r²SCAN gives Ge at the Σ7 (21-30)[0001] symmetric tilt grain boundary in hcp Ru (most stable site, one solute atom per 0.61 nm²) a nearest Ru neighbour distance from the Ge solute of 2.38 angstrom, a Bader charge on the Ge solute atom of 0.20 e and an atomic volume of the Ge solute (Voronoi) of 13.8 Å3.